| crystal | space group | case | method | remark | result |
|---|---|---|---|---|---|
| MgS | Pmmn, orthorhombic | bismuth-for-magnesium substitution (Bi_Mg) (site 2 of 2), substitution level 1/24 | TASK | doubtful: the result may have an error that comes from the set-up or the analysis | maximum local spin moment 0.404 μB |
| C11b Cr2Al | - | sodium-for-chromium substitution (Na_Cr), substitution level 1/18 | SCAN+rVV10 | doubtful: it includes the strain energy of another functional's geometry | ΔE_sub 3.8 eV |